Task: estimate the r²SCAN result for the Hg_Cd defect (site 3 of 5) in Cd₅ZnS₅Te [P3m1] (1 in every 20 substituted).
Answer: computed gap between filled and empty levels 0.118 eV

Q: What does PET-OMat-S (machine-learned potential) give for Hf₃Ni₂Zn [P4/mmm]?
A: The volume is 16.6 Å³/atom.

Q: What does r²SCAN give for the Hᵢ× defect in D03-ordered Fe₃Al (supercell of 32 atoms)?
A: The density of states within about 0.4 eV of the Fermi level is 0.724 states/eV per atom, the spin polarisation near the Fermi level is -53.56 %, the net spin moment of the cell is 58.76 μB and the largest spin moment on one atom is 2.685 μB.

Q: What does HSE06 give for Ag₂Cu₄BiAsSe₈ [Amm2]?
A: The energy of formation is -0.20 eV/atom.

Task: estimate the rVV10 result for CaOCl [C2/m].
Answer: energy of formation -2.41 eV/atom

Task: estimate the HSE06 result for the C_N× defect (next to 2 Hf and 4 Nb) in HfNb₃C₂N₂ [Cm] (supercell of 32 atoms).
Answer: density of states within about 0.4 eV of the Fermi level 0.282 states/eV per atom

Task: estimate the HSE06+D3(BJ) result for O1-NiO2 [P-3m1].
Answer: computed widest gap near the Fermi level 2.437 eV and computed gap between filled and empty levels 2.437 eV

Q: What does PET-OMat-S (machine-learned potential) give for the (11-20) facet of YNbN₂ [P6₃/mmc] (4.7 Å thick film)?
A: The surface energy is 2.03 J/m2.

Q: What does PET-OMat-S (machine-learned potential) give for the (0 0 1) facet of HfFe₄Ge₆ [I-42m] (4.3 Å thick film)?
A: The surface energy is 1.34 J/m2.

Task: estimate the r²SCAN result for the (11-20) surface of NiCu3 [P-6m2] (6.2 Å film) (remark: doubtful).
Answer: work function 4.47 eV

Q: What does r²SCAN give for the (1 0 0) facet of SrPdSi₃ [I4mm] (8.5 Å thick film)?
A: The work function is 3.84 eV.

Q: What does r²SCAN give for ScAu₄ [C2/m] (remark: doubtful: the average over energy may be far from the value at the Fermi level itself, and can even change the other way)?
A: The density of states within about 0.4 eV of the Fermi level is 0.267 states/eV per atom.

Experimentally, bulk RhSn2 (C16, I4/mcm) has a band gap of 0 eV (a metal, no gap).
Q: What does HSE06 give for the (110) surface of RhSn2 [Fm-3m] (11.2 Å film)?
A: The computed band gap is 0.00 eV.

Q: What does PBEsol give for FeRhNi₂ [I4/mmm]?
A: The volume is 11.6 Å³/atom.

Task: estimate the HSE06 result for Al substituting for Zn (14-fold site) in Cu4Zn8Sn [C2/m] (1 in 16).
Answer: substitution energy -0.03 eV

Task: estimate the r²SCAN result for CaYS₂ [P6₃/mmc].
Answer: volume 22.1 Å³/atom

Q: What does PBEsol give for Sn substituting for Sb in Cu3SbTe4 [Pmn21] (1 in 4)?
A: The density of states within about 0.4 eV of the Fermi level is 0.398 states/eV per atom.

Task: estimate the MACE-MPA-0 (machine-learned potential) result for ScNi₄Pt [Cmmm] (remark: doubtful: the cell and its end members may not have kept one structure).
Answer: energy of mixing from ScNi5 and ScPt5 in the P6/mmm structure -55.28 meV/atom

Q: What does r2SCAN+D3(BJ) give for the Zr_Hf defect (site 2 of 2) in Hf₂Pt₂S₃Se₅ [P3m1] (1 in every 8 substituted)?
A: The lattice constant a is 3.676 Å, the lattice constant c is 23.00 Å, the mean distance from the doped site to its 6 nearest neighbours is 2.620 Å and the change in volume per atom is -0.028 %.

Task: estimate the HSE06 result for the V_Fe× defect in EuFe₄Al₈ [I4/mmm] (26-atom host supercell, chemical potentials taken from the elemental phases) (remark: doubtful: it includes the strain energy of another functional's geometry).
Answer: defect formation energy 1.53 eV

Task: estimate the LDA result for the (110) surface of Co2Si [Pnma] (8.8 Å film).
Answer: work function 4.83 eV

Q: What does PBEsol+DMFT give for Na₂Mn₃Cl₈ [R-3m]?
A: The largest lasting moment of a d shell in the paramagnet is 4.874 μB and the largest instantaneous moment of a d shell is 4.887 μB.

Q: What does OFR2 give for Ag substituting for Mo in Ta3W2Mo [Cmmm] (16.7% Ag)?
A: The density of states within about 0.4 eV of the Fermi level is 0.696 states/eV per atom.

Q: What does TM give for the Hf_Ti defect (site 1 of 2) in SrTi₄O₈ [R-3m] (1 in every 8 substituted)?
A: The density of states within about 0.4 eV of the Fermi level is 0.613 states/eV per atom.

Q: What does PBEsol give for Zr substituting for Ta in Ta2MoMn [P4/mmm] (1 in 16)?
A: The density of states within about 0.4 eV of the Fermi level is 0.664 states/eV per atom.

Task: estimate the PBEsol result for Zr4InGeN2 [P-6m2] (remark: without LO-TO splitting).
Answer: top optical phonon 532 cm-1

Task: estimate the LDA result for a neutral As-on-Sn antisite (site 3 of 3) in Ba2Au3Sn4As [P-4m2] (30-atom cell).
Answer: density of states within about 0.4 eV of the Fermi level 0.394 states/eV per atom

Q: What does PBEsol+U give for the Sr_Nb defect in fergusonite YNbO₄ [C2/c] (1 in every 4 substituted)?
A: The net spin moment of the cell is 3 μB and the largest spin moment on one atom is 0.554 μB.

Task: estimate the r²SCAN result for the As_Si defect (site 1 of 7) in SnSi₁₃ [Imm2] (1 in every 26 substituted).
Answer: computed gap between filled and empty levels 0.000 eV

Task: estimate the HSE06 result for the (0 1 0) facet of AuTe₂Cl [Cm] (8.0 Å thick film).
Answer: electron affinity 5.51 eV

Q: What does SevenNet-0 (machine-learned potential) give for RhCo₂Pt [I-4m2]?
A: The lowest optical phonon at the zone centre (negative if imaginary) is 122.2 cm⁻¹.

Q: What does N12 give for PbCd3S4 [Cm]?
A: The volume is 25.8 Å³/atom.